Simulation summary

* lanthanum copper silicide LaCu$_{2}$Si$_{2}$ in #139: DFT-PBEsol (remark: not checked against measurements) e-ph coupling constant 0.274, transport electron-phonon coupling constant λ$_{tr}$ along a 0.279, λ$_{tr}$,c 0.279, logarithmic average phonon frequency ω$_{log}$ 18.9 meV